Computed values

When the (010) face of ZnP₄O₁₁ (P-1, #2) (outermost layer a half layer of O, subsurface O, a half layer of O and P₂O₂) is calculated with r²SCAN, the energy of occupied surface states above the valence band maximum is 1.16 eV and the direction-averaged surface stress (tensile positive) is 0.4 N/m. When the (11-1) face of Bi₂CaO₄ (C2/c, #15) (outermost layer O, subsurface Bi, BiO, 2 O, O and Bi, from the bulk band edges) is calculated with HSE06, the electron affinity χ is 2.38 eV. We ran HSE06 on the (01-12) face of ordered W₀.₅Mo₀.₅F₃ (R-3, #148) (outermost layer a half layer of F, subsurface 2 F and WMo, from the bulk band edges) and found that its electron affinity χ is 2.66 eV. When AgYTe₂ (P-42₁m, #113) is calculated with r²SCAN+rVV10 with HSE06 band edges, the p-type limit of EF − EV is -0.14 eV and the n-type doping limit (E_CBM − EF) is 0.58 eV. We ran r²SCAN with HSE06 band edges on a substitutional C impurity at the O site (CO) in monoclinic HfO₂ (site 4e at 0.43 0.17 0.66) and found that its unpaired electron count at charge +4 is 0.00, its unpaired electron count at charge +3 is 1, its unpaired electron count at charge +2 is 0.00, its unpaired electron count at charge +1 is 1, its unpaired electron count at charge 0 is 0.00 and its unpaired electron count at charge -1 is 1. We ran r²SCAN on the (103) face of Pd₂EuP₂ (I4/mmm, #139) (outermost layer Pd, subsurface P) and found that its γ_surf is 0.88 J/m². We ran r²SCAN+rVV10 with HSE06 band edges on a substitutional Cl impurity at the O site (ClO) in C₃H₁₂NNaO₈P₂ (P-1, #2) (site 2i at 0.36 0.3 0.97) and found that its E(+/-) - E_VBM is 3.21 eV and its E_CBM - E(+/-) is 3.46 eV. We ran r²SCAN on the (11-24) face of TlZnEr (P6₃/mmc, #194) (outermost layer TlZnEr, subsurface TlZnEr) and found that its shift of the outer Zn atoms toward the vacuum, relative to the slab midplane is -0.29 Å, its shift of the outer Tl atoms toward the vacuum, relative to the slab midplane is 0.00 Å and its shift of the outer Er atoms toward the vacuum, relative to the slab midplane is -0.15 Å. We ran r²SCAN on diffusion of interstitial Hf in zircon-type ZrSiO₄ (+2 charge state) (remark: In r2SCAN a form with the displaced host atom further from the guest, or the host further rearranged, lies up to 0.1 eV below the lowest compact form) and found that its E_mig along [0 0 1] is 0.51 eV and its upper limit on E_mig for 3D diffusion is 2.07 eV. We ran HSE06 on a defect pair of a substitutional Sr impurity at the Hf site and a substitutional Sr impurity at the Hf site (SrHf–SrHf) in ordered Hf₀.₅Zr₀.₅O₂ (Pc, #7) (an ordered alloy) (remark: the host may rearrange around Sr_Hf–Sr_Hf(0)) and found that its E(0/2-) - E_VBM is 1.41 eV and its E_CBM - E(0/2-) is 4.18 eV. When a substitutional N impurity at the O site (NO) in orthorhombic perovskite ZrSrO₃ (Pnma, #62) (site 8d at 0.21 0.54 0.71) is calculated with r²SCAN with HSE06 band edges (remark: further charges may be stable), the PL band width W(300 K) for electron capture by the 0 state is 0.69 eV. When a random solid solution of Cu₁.₅Ag₁.₅PSe₄ (Pmn2₁, #31) is calculated with r²SCAN, the E_mix is 16.9 meV atom⁻¹, the ΔH_mix/[x(1 − x)] is 0.180 eV per shared site, the volumetric mass density is 5.57 g/cc and the relative volume of mixing ΔV_mix/V_Vegard is 0.8 %. We ran r²SCAN+rVV10 on a random solid solution of ZnSnₓSi₁₋ₓAs₂ (x = 0.875) (I-42d, #122) and found that its average Sn–As bond length is 2.61 Å and its average Si–As bond length is 2.40 Å. When MnCN2 (R-3m) is calculated with r²SCAN, the computed minimum direct band gap is 2.38 eV. When a substitutional Mg impurity at the Y site (MgY) in Sc₃YO₆ (P2₁/m, #11) (in the growth that favours it most) is calculated with r²SCAN with HSE06 band edges, the ΔEf(q = +1) with the Fermi energy at the VBM is 1.66 eV, the ΔEf(q = 0) with the Fermi energy at the VBM is 2.09 eV and the ΔEf(q = -1) with the Fermi energy at the VBM is 2.84 eV. When the (111) face of serrabrancaite (MnPO₄·H₂O) (outermost layer O, subsurface O, from the bulk band edges) is calculated with r²SCAN+U, the IP is 8.06 eV. When a neutral S vacancy (VS) in orthorhombic LaS₂ (site 4c at 0.1 0.25 0.66, S-rich) is calculated with r²SCAN, the formation energy is 0.97 eV. When an Al vacancy (VAl) in mullite-type Al₄Bi₂O₉ (site 4e at 0 0 0.26) is calculated with r²SCAN with HSE06 band edges (remark: further charges may be stable), the ZPL of the conduction-band-to-defect transition (initial charge state -2) is 1.90 eV, the relaxation energy for electron capture in charge state -2 is 1.22 eV, the average phonon energy for electron capture in charge state -2 is 68 meV and the classical CC-diagram barrier to nonradiative electron trapping by a defect of charge -2 is 0.09 eV. When a neutral Hg vacancy (VHg) in BeHgTe₂ (I-42d, #122) (Hg-rich) is calculated with r²SCAN+rVV10, the formation energy is 1.61 eV. We ran r²SCAN with HSE06 band edges on a substitutional P impurity at the Si site (PSi) in Zn₂Si₂SbAs₃ (C2, #5) and found that its unpaired electron count at charge +1 is 0.00, its unpaired electron count at charge 0 is 1 and its unpaired electron count at charge -1 is 0.00. We ran HSE06 on the (001) face of In₄Bi₂S₉ (P2₁/m, #11) (outermost layer Bi, subsurface S (out of InS₂), S, InS (out of InS₂) and In, from the bulk band edges) and found that its IP is 4.67 eV. We ran r²SCAN on a learned potential's paths on B vacancy (V(B)) diffusion in RuYB₂ (Pnma, #62) (path: the easiest) and found that its E_mig is 1.07 eV. We ran r²SCAN+rVV10 on the (001) face of Li₂TeO₃ (C2/c, #15) (outermost layer Te, subsurface O, from the bulk band edges) and found that its electron affinity χ is 1.78 eV. We ran r²SCAN with HSE06 band edges on a Si vacancy (VSi) in BaSi₆N₈ (Imm2, #44) (site 4d at 0 0.37 0.48) and found that its E(2-/3-) - E_VBM is 2.92 eV, its E_CBM - E(2-/3-) is 1.60 eV, its E(3-/4-) - E_VBM is 4.22 eV and its E_CBM - E(3-/4-) is 0.29 eV. We ran r²SCAN on the (001) surface of Y2Cu3Ga4Al (P-4m2) (ending in Cu over 2 Ga and, on the other side, ending in Y over Ga) and found that its avg. surface energy γs is 1.59 J/m² and its mean tensile surface stress τ (in-plane average) is 0.6 N/m. We ran r²SCAN with HSE06 band edges on a Si self-interstitial (Siᵢ) in NaCaSiO₄H (P2₁, #4) (in the growth that favours it most) and found that its ΔEf(q = +4) with the Fermi energy at the VBM is -4.06 eV, its ΔEf(q = +3) with the Fermi energy at the VBM is -0.56 eV, its ΔEf(q = +2) with the Fermi energy at the VBM is 1.92 eV, its ΔEf(q = -1) with the Fermi energy at the VBM is 14.33 eV and its ΔEf(q = -2) with the Fermi energy at the VBM is 19.80 eV. We ran r²SCAN on the (101) surface of Pd3Pt2Ag (P4/mmm) (ending in Pd (out of PdPt) over Pt (out of PdPt) and PdAg) and found that its direction-averaged surface stress (tensile positive) is 1.9 N/m. When a substitutional Se impurity at the S site (SeS) in vysotskite (PdS) (in the growth that favours it most) is calculated with r²SCAN with HSE06 band edges, the ΔHf (EF = E_VBM + Eg/2) is 0.11 eV. We ran r²SCAN on a neutral Rb vacancy in Rb2TiF6 (P63mc) (site 2b at 1/3 2/3 0.23, Rb-rich) and found that its formation energy is 7.79 eV. We ran r²SCAN+rVV10 with HSE06 band edges on Zn on the Si site (ZnSi) in chalcopyrite ZnSiSb₂ (remark: further charges may be stable) and found that its unpaired electron count at charge 0 is 0.00, its unpaired electron count at charge -1 is 1 and its unpaired electron count at charge -2 is 0.00. We ran r²SCAN+U on a neutral Mo vacancy (Vac(Mo)) in MoVCrO₇ (P-1, #2) (Mo-rich) and found that its formation energy is 9.57 eV. We ran r²SCAN on the (10-10) surface of LaScPt2Si2 (P-3m1) (ending in PtSi over PtSi) and found that its workfunction is 4.75 eV.